DFT results

| compound | space group | case | functional | calculated smallest direct gap [eV] |
|---|---|---|---|---|
| Pb2MgSe2Te | P-3m1, trigonal | [0001] axis strained uniaxially by +2.4% | GGA-PBE | 0.901 |
| GaAl2As3 | I-4m2 | - | WC | 1.180 |